According to SevenNet-0 (machine-learned potential), a neutral vacant Pb site (site 3 of 7) in Pb7SSe4Te2 (space group I4mm, #107) (pure-element reservoirs, 28-atom supercell) has a formation enthalpy of 1.29 eV.

According to PET-MAD-S 1.6 (machine-learned potential), a neutral vacant Ba site in AlB2-type BaGa2 (24-atom host supercell, Ba-rich regime) has a formation enthalpy of 3.18 eV.

At the DFT-PBEsol level, a neutral Ga-on-In antisite in Mg2In3GaO8 (space group R-3m) (56-atom cell, from the pure elements) shows a formation enthalpy of -0.86 eV.

According to MACE-MPA-0 (machine-learned potential), a neutral vacant Pd site (site 2 of 5) in MnPd14Au (space group P4/mmm, #123) (pure-element reservoirs, 32-atom supercell) has a formation enthalpy of 1.11 eV.

According to N12, neutral interstitial P in Ca2GeP2 (space group Cmc21, #36) (pure-element reservoirs, 30-atom supercell) (remark: doubtful: it includes the strain energy of another functional's geometry) has a formation enthalpy of 0.77 eV.

According to DFT-r2SCAN, a neutral Al-on-As antisite defect (next to 1 Al and 3 Ga) in Ga5Al2As3Sb4 (space group Imm2, #44) (pure-element reservoirs, 28-atom supercell) (remark: doubtful) has a formation enthalpy of 2.57 eV.

At the r2SCAN+D3(BJ) level, a neutral vacant La site (next to 3 S and 3 Se) in La8GeSe4S3 (space group R-3m, #166) (pure-element reservoirs, 32-atom supercell) shows a formation enthalpy of 2.58 eV.

According to r2SCAN+rVV10, a neutral Ti vacancy (12-fold site) in Ti5Co (space group P63/mmc) (36-atom cell, Ti-rich) has a formation enthalpy of 1.55 eV.

At the PET-OMat-S (machine-learned potential) level, neutral interstitial Zn in Mg14ZnGa (space group P-6m2, #187) (pure-element reservoirs, 48-atom supercell) (remark: doubtful) shows a formation enthalpy of 0.59 eV.

According to r2SCAN+D4, the neutral Cu interstitial in GaAl3PAs3 (space group P3m1, #156) (pure-element reservoirs, 32-atom supercell) has a formation enthalpy of 2.10 eV.

At the DFT-r2SCAN level, a neutral vacant W site (next to 4 Ti and 4 W) in TiTaW2 (space group F-43m, #216) (pure-element reservoirs, 32-atom supercell) shows a formation enthalpy of 3.74 eV.

At the rMS-RPBEl level, a neutral vacant La site (next to 3 P and 3 S) in La3P2S (space group P-3m1, #164) (pure-element reservoirs, 54-atom supercell) (remark: doubtful: it includes the strain energy of another functional's geometry) shows a formation enthalpy of 3.96 eV.